compound & space group & case & functional & remark & avg. 1NN shell distance (Ge site) [Å] \\
\hline
ZnGeN2 & P3m1 & cell parameters taken from ZnSiN2 & GGA-PBE & doubtful & 1.755 \\